Within r2SCAN, palladium replacing magnesium in rocksalt magnesium monoxide (neutral defect with 2 unpaired electrons) is found to have a d_Pd–O (6 nearest O) of 2.20 Å and a radial force constant kr between Pd and each of its 6 nearest O neighbours of 5.7 eV/Å².